Calculated properties

| crystal | case | functional | remark | r(O-Mo) [Å] | shortest O–Mo bond length to the surface [Å] | maximum O–Mo bond distance to the substrate [Å] | height above the topmost non-hydrogen atom of the adsorbate-free surface [Å] |
|---|---|---|---|---|---|---|---|
| clean Mo(110) | O atom (in MoO2; bonded to Mo, and to 2 Mo of the surface) of the adsorbed product of the step MoO2Cl* → MoO2* + Cl* (earlier: MoO2Cl2 dissociates at its bond to Cl), surface coverage 0.89 nm⁻² | r2SCAN+rVV10 | the product may have lower forms | 1.93 | 2.06 | 2.22 | 1.7 |